formula	space group	theory	result
Cd3HgSe2Te2	P3m1	DFT (r2SCAN)	lowest optical phonon at the zone centre (negative if imaginary) 18.98 cm⁻¹; mean lattice thermal conductivity at 300 K 1.429 W/(m K); lattice thermal conductivity across the c axis at 300 K 1.541 W/(m K); lattice thermal conductivity along the c axis at 300 K 1.204 W/(m K); mean lattice thermal conductivity at 300 K with a single isotope of each element 1.439 W/(m K)
CdHg2ZnS4	P3m1	hybrid DFT (HSE06)	calculated band gap 1.2 eV